First-principles data

Within HSE06 hybrid DFT, a (010)-oriented orthorhombic lithium tantalum oxide LiTaO3 surface (Pnma) (terminated by a half-occupied layer of Li, with O beneath, from the bulk band edges) is found to have an E_vac − E_VBM of 6.38 eV.

Within HSE06 hybrid DFT, the (210) surface of rock-salt SrTe (Fm-3m) (ending in SrTe over SrTe, from the bulk band edges) is found to have an E_vac − E_VBM of 4.93 eV.

The (001) surface of α-Y2Si2O7 (P-1) (ending in O over 2 O, from the bulk band edges) was studied in r2SCAN meta-GGA, where its E_vac − E_VBM equals 6.61 eV.

Within HSE06 hybrid DFT, a (112)-oriented tetragonal Zr3SiO8 surface (I-42m) (O-terminated, with O and 2 O beneath, from the bulk band edges) is found to have an E_vac − E_VBM of 8.06 eV.

Within r2SCAN meta-GGA, a (121)-oriented antipolar orthorhombic HfO2 surface (O-terminated, with 4 O beneath, from the bulk band edges) is found to have an E_vac − E_VBM of 7.54 eV.

Within HSE06 hybrid DFT, a (010)-oriented orthorhombic Al5O3N3 surface (Pmm2) (AlN-terminated, with O beneath, from the bulk band edges) is found to have an E_vac − E_VBM of 6.42 eV.

Within HSE06 hybrid DFT, the (110) surface of Ba2Lu2O5 (Ima2) (ending in half a plane of Lu over BaO, from the bulk band edges) is found to have an E_vac − E_VBM of 3.79 eV.

Within HSE06 hybrid DFT, a (110)-oriented cubic cesium tantalum chloride Cs2TaCl6 surface (Fm-3m) (terminated by 2 Cl, with Cs2TaCl2 beneath, from the bulk band edges) is found to have an E_vac − E_VBM of 5.03 eV.

Within r²SCAN+U, the (101) surface of SrV3O7 (Pmmn) (ending in O (out of VO) over 2 O, Sr, V (out of VO) and 2 O, from the bulk band edges) is found to have an E_vac − E_VBM of 5.40 eV.

a (01-15)-oriented rhombohedral silver copper oxide AgCu3O2 surface (R-3m) (terminated by a half-occupied layer of AgCu, with O beneath, from the bulk band edges) was studied in r2SCAN meta-GGA, where its E_vac − E_VBM equals 5.28 eV.

Within HSE06 hybrid DFT, the (111) surface of YNiSb (F-43m) (ending in Y over Ni, from the bulk band edges) is found to have an E_vac − E_VBM of 3.23 eV.

a (331)-oriented pyrochlore Nd2Pt2O7 surface (terminated by 2 O, with NdPt (out of NdPt3) and 2 O beneath, from the bulk band edges) was studied in HSE06 hybrid DFT (remark: 4f levels left out), where its E_vac − E_VBM equals 6.04 eV.

a (0001)-oriented trigonal barium bismuth oxide BaBi2O6 surface (P-31m) (terminated by a half-occupied layer of Ba, with 3 O beneath, from the bulk band edges) was studied in r2SCAN meta-GGA, where its E_vac − E_VBM equals 5.32 eV.

a (01-12)-oriented 15R-ZnS surface (terminated by a half-occupied layer of S, with Zn, S and Zn beneath, from the bulk band edges) was studied in HSE06 hybrid DFT, where its E_vac − E_VBM equals 6.95 eV. Measurements on ZnS (phase not stated) find an ionisation energy of 7.5 eV (photothreshold).

Within HSE06 hybrid DFT, a (12-30)-oriented hexagonal yttrium manganese aluminum sulfide Y3MnAlS7 surface (P6_3) (terminated by 2 S, with S beneath, from the bulk band edges) is found to have an E_vac − E_VBM of 6.65 eV.

The (110) surface of AgInTe2 (I-42d) (ending in AgInTe2 over AgInTe2, from the bulk band edges) was studied in r²SCAN+rVV10, where its E_vac − E_VBM equals 5.17 eV.